DFT results

With LDA, we obtain for the Na-Li-Pb compound Na₂LiPb [F4̄3m, No. 216] a bulk modulus B of 23 GPa. Calculations on Y₂Si₃Al₃ [Pmmm, No. 47] with PBEsol yield a bulk modulus B of 85 GPa. Calculations on silver silicide (Ag₃Si₂) [R3̄m, No. 166] with HSE06 yield a bulk modulus B of 98 GPa. With PBEsol, we obtain for K2TeO4 [I4/mmm] a bulk modulus B of 71 GPa. Calculations on the Nb-W compound Nb₃W₅ [Im3̄m, No. 229] with PBEsol yield a bulk modulus B of 268 GPa. With SevenNet-l3i5+D3(BJ) (machine-learned potential), we obtain for rubidium lithium magnesium oxide (RbLiMg₃O₄) [Cm, No. 8] a bulk modulus B of 73 GPa. Calculations on barium strontium zirconium oxide (Ba₅SrZrO₈) [Immm, No. 71] with rigid-ion Morse (force field) yield a bulk modulus B of 59 GPa. With PET-OMAD-S (machine-learned potential), we obtain for strontium hafnium aluminum oxide (Sr₂HfAlO₆) [Fm3̄m, No. 225] a bulk modulus B of 161 GPa.